{"compound": "bare cubic TaN(100), distorted", "system": "surface Ta atom (bonded to 5 N, and to F of the adsorbate; 0.5 Å below the adsorbate-free surface's top heavy atom; one of 2 alike) beside reacted NF3 (split into N (on Ta) and 3 × F (on Ta)), coverage 0.65 per nm²", "method": "RPBE ΔSCF on r2SCAN+rVV10 geometries", "remark": "its lab check passed, but had no case like this; the thin slab distorts; the surface is metastable, as it has a lower form; the slab is probably too thin, so it may be 0.4 eV off; other products may be lower", "binding energy offset of the tantalum 4f7/2 photoemission peak from the substrate's own peak [eV]": 0.21}
{"compound": "a-HfF4", "system": "reaction Hf* + 4 F* + H(Me2amd)(g) → Hf vacancy + HfF3(Me2amd)(g) + HF(g) (Me2amd = N,N'-dimethylacetamidinate) at a top Hf atom (originally bonded to 6 F), surface unit cell of 1.39 nm²", "method": "r2SCAN+rVV10", "remark": "this method missed its lab check on which materials etch; one site of one small amorphous model", "overall energy of reaction per atom etched [eV]": 3.19}